{"formula": "diamond-cubic germanium", "sg": "No. 227", "case": "monovacancy (Va_{Ge}), at the experimental lattice parameters, charge state -4", "xc": "DFT (r2SCAN)", "remark": "such values missed their lab check; one k-point can split like atoms by about 0.3 eV", "initial-state Ge 2p core-level shift ΔEB with respect to the perfect crystal for the atom at 1.8 Å from the defect centre [eV]": -1.09, "average change in germanium 2p binding energy from its perfect-crystal value for 3 atoms 2.0 Å from the defect center (initial-state approximation) [eV]": -1.25, "average change in germanium 2p binding energy from its perfect-crystal value for 3 atoms 3.8 Å from the defect center (initial-state approximation) [eV]": -0.90, "average change in germanium 2p binding energy from its perfect-crystal value for 9 atoms 3.9 Å from the defect center (initial-state approximation) [eV]": -0.89}